First-principles data

Compound; System; Functional; Remark; Ce character of the CBM [%]; CBM spin splitting (minority − majority) [eV]
MgZnO2 (Pmc21) with Ce on 12.5% of the Zn sites (2.6×10²¹ cm⁻³); ordered alloy, periodic array of neutral dopants, at the undoped r2SCAN lattice, no spin-orbit coupling; r2SCAN; "not checked against measurements; dopant states pin the Fermi level, so the carrier count is an estimate"; 6.9; 0.063